DFT results

| compound | space group | system | functional | lowest zone-center optical phonon frequency (negative if imaginary) [1/cm] |
|---|---|---|---|---|
| B19 WIr | - | -2.25% (010) biaxial strain | rVV10 | 100.2 |
| NbRuCo2 | P4/mmm | +1.5% [001]/[110] shear strain | PBEsol | 162.2 |